DFT-HSE06 gives a N dopant on an O site in ZnO (zinc oxide) (total magnetic moment 1 μB for q = 0 and 0 μB for q = -1) (remark: this level is far from its measurements) a (0/-) CTL above the VBM of 1.40 eV and a (0/-) CTL below the CBM of 1.14 eV. Measurements on ZnO (P63mc) find a defect level above the valence band of 1.6 eV (for N, deep acceptor, (0/-1) transition, N on O site, photo-EPR) and a defect level above the valence band of 1.45 eV (single crystal, for N, deep acceptor, N on O site, charge transition level, excitation photoluminescence).
ωB97M-V//ωB97X-D3(BJ) gives gaseous CoI3 (name: cobalt triiodide) an energy of the optimised, rearranged cation relative to the vertically ionised molecule of -0.71 eV.
ωB97X-D3(BJ) gives gaseous BMe2(OH2) (name: aquadimethylboron) a ZPE correction of 2.765 eV.
DFT-r2SCAN gives polar orthorhombic (Pca21) HfO2 ((111) film at +3% biaxial strain, lowest unconstrained path found for polarization reversal in 32 formula units) (remark: not checked against measurements) a barrier height for polarization switching of 30.3 meV per formula unit.
PBE0-D3(BJ)//ωB97X-D3(BJ) predicts that the gas-phase ion-pair formation e⁻ + CuCl(CNMe) → Cu(CNMe)⁺ + Cl⁻ + e⁻ (CNMe: methyl isocyanide) (remark: not checked against measurements) has a thermochemical reaction threshold ΔE(0 K) of 7.18 eV.
r²SCAN+rVV10 predicts that wurtzite AlN with Er on 50% of the cation sites (stress-free, one quasi-random Al24Er24N48 cell) has a Bader charge of Al (average) of 2.48 e, a Bader charge of Er (average) of 1.89 e and a Bader charge of N (average) of -2.19 e.
ωB97X-D3(BJ) gives gaseous FCO⁻ (singlet, much stretched, anion of: fluoroformyl radical) a ZPE correction of 0.165 eV.
rev-vdW-DF2 predicts that Ru(C2H5)Cl3/RuAl(100) (Al-terminated) has a nearest surface Al distance from adsorbate Ru of 2.52 angstrom, a nearest surface Al distance from adsorbate C of 2.54 angstrom, a nearest surface Al distance from adsorbate Cl of 2.27 angstrom, a maximum Ru–C bond distance in the adsorbate of 2.38 angstrom, an adsorbate C–C bond length of 1.51 angstrom and a Ru–H bond distance in the adsorbate of 1.92 angstrom.